DFT results

Q: What does HSE give for the (33-1) face of monoclinic Cd2HgS3 [Cc, no. 9] (top layer Cd2HgS3, then Cd2HgS3, from the bulk band edges)?
A: The CBM depth below vacuum is 4.96 eV.

Task: estimate the HSE result for the (103) surface of Ba2CaCu2HgO6 [P4/mmm] (ending in O over O and Ba, from the bulk band edges).
Answer: CBM depth below vacuum 3.36 eV

Q: What does HSE give for the (100) face of monoclinic PbGeP2O8 [C2/c, no. 15] (top layer half a layer of Pb, then O, from the bulk band edges)?
A: The CBM depth below vacuum is 0.98 eV.

Task: estimate the r2SCAN+U result for the (001) surface of Ba2NiF6 [I4/mmm] (ending in NiF2 over F, from the bulk band edges).
Answer: CBM depth below vacuum 1.55 eV

Task: estimate the HSE result for the (100) face of sillimanite-type lithium zinc fluorosulfate (top layer O, then ZnSO2, from the bulk band edges).
Answer: CBM depth below vacuum 2.70 eV

Task: estimate the r²SCAN result for the (100) face of cubic magnesium nitrate (Mg(NO3)2) [Pa-3, no. 205] (top layer half a layer of Mg, then O, from the bulk band edges).
Answer: CBM depth below vacuum 3.97 eV

Task: estimate the HSE result for the (101) face of orthorhombic chromium mononitride (CrN) [Immm, no. 71] (top layer N, then Cr, from the bulk band edges).
Answer: CBM depth below vacuum 5.09 eV

Task: estimate the r²SCAN result for the (121) surface of vysotskite (PdS) [P42/m] (ending in S over S and Pd, from the bulk band edges).
Answer: CBM depth below vacuum 5.72 eV

Q: What does HSE give for the (102) face of monoclinic TaCuBaSe4 [P2_1/m, no. 11] (top layer Se (out of 3 Se), then Cu, Ta, Ba, Se, 2 Se (out of 3 Se) and 3 Se, from the bulk band edges)?
A: The CBM depth below vacuum is 3.53 eV.

Task: estimate the r2SCAN+rVV10 result for the (10-1) face of monoclinic ordered Ba0.5Sr0.25Ca0.25Se [P2/m, no. 10] (top layer BaCaSe2, then Se, from the bulk band edges).
Answer: CBM depth below vacuum 2.56 eV

Task: estimate the r²SCAN result for the (001) surface of CaCoN [P42/mmc] (ending in half a plane of Ca over CoN, from the bulk band edges) (remark: The ionisation energy lies outside the usual range, so it may be wrong).
Answer: CBM depth below vacuum 1.07 eV

Task: estimate the r2SCAN+U result for the (001) surface of CaCr2(PO4)2 [P-1] (ending in half a plane of Cr over O and O, from the bulk band edges).
Answer: CBM depth below vacuum 3.08 eV

Q: What does r²SCAN give for the (010) face of orthorhombic sodium magnesium fluoride (NaMgF3) [Pnma, no. 62] (top layer NaF, then F, from the bulk band edges)?
A: The CBM depth below vacuum is 0.05 eV.

Q: What does HSE give for the (110) face of tetragonal GaMg2AgS4 [I-42m, no. 121] (top layer AgGaS2, then S, from the bulk band edges)?
A: The CBM depth below vacuum is 3.72 eV.

Task: estimate the r²SCAN result for the (111) face of α-ruthenium tetraphosphide [P2_1/c, no. 14] (top layer P, then 2 P, P and 2 Ru, from the bulk band edges).
Answer: CBM depth below vacuum 4.36 eV

Q: What does HSE give for the (102) face of triclinic C7H6CuMo2N4O7 [P-1, no. 2] (top layer O (out of OH), then O, O, H (out of OH) and MoC3OH3, from the bulk band edges)?
A: The CBM depth below vacuum is 4.64 eV.

Q: What does HSE give for the (011) surface of Sr2Mn(PO4)(P2O7) [P21/c] (ending in SrO4 over O, from the bulk band edges)?
A: The CBM depth below vacuum is 4.77 eV.

Q: What does r²SCAN give for the (210) face of orthorhombic Cu2SrS2 [Pnma, no. 62] (top layer Cu, then Cu and Sr, from the bulk band edges)?
A: The CBM depth below vacuum is 2.77 eV.

Q: What does r²SCAN give for the (001) surface of LiBa2Cu3O6 [Fmmm] (ending in 2 O over Li, from the bulk band edges) (remark: The ionisation energy lies outside the usual range, so it may be wrong)?
A: The CBM depth below vacuum is 4.74 eV.

Q: What does r²SCAN give for the (01-12) surface of Cu4SnP10 [R3m] (ending in half a plane of CuP2 over Cu2P2, from the bulk band edges)?
A: The CBM depth below vacuum is 4.86 eV.

Task: estimate the HSE result for the (011) surface of BaRuO4 [P21/c] (ending in O over O and BaRu, from the bulk band edges).
Answer: CBM depth below vacuum 3.79 eV

Task: estimate the HSE result for the (001) face of orthorhombic ErPS [Pnma, no. 62] (top layer 2 S, then Er, from the bulk band edges) (remark: 4f levels left out).
Answer: CBM depth below vacuum 5.17 eV

Q: What does r2SCAN+U give for the (11-20) face of rhombohedral MoCrF6 [R-3, no. 148] (top layer F, then F and F, from the bulk band edges)?
A: The CBM depth below vacuum is 4.30 eV.

Task: estimate the HSE result for the (111) face of B-vanadium(V) oxide [C2/c, no. 15] (top layer O, then O and O, from the bulk band edges).
Answer: CBM depth below vacuum 5.98 eV
Experimentally, V2O5 (Pmmn) has an electron affinity of 6.46 eV.